DFT results

amorphous oxide of In and Ga in the atomic ratio 1:5, Ga atom (bonded to 5 O; 3.53 Å from the defect) at an O vacancy (charge 0; the missing O was bonded to 1 In and 2 Ga; nearest metals In at 1.8 Å, Ga at 1.8 Å, Ga at 3.0 Å, Ga at 3.1 Å and Ga at 3.5 Å) by r²SCAN (remark: such values missed their lab check; a learned potential made the glass) → C_Q(⁷¹Ga) 10.2 MHz, EFG tensor asymmetry 0.54
amorphous In-Ga-Zn oxide (In:Ga:Zn = 2:3:1), Ga atom (bonded to 4 O; 2.40 Å from the defect) at interstitial H (charge -1; as H on metal; nearest metals Ga at 1.5 Å, Ga at 2.4 Å, Ga at 2.8 Å, Ga at 3.1 Å and Ga at 3.3 Å) by LAK on r2SCAN geometries (remark: such values missed their lab check; a learned potential made the glass; usually not the lowest form at this charge; includes a lasting rearrangement of the glass) → C_Q(⁷¹Ga) 19.3 MHz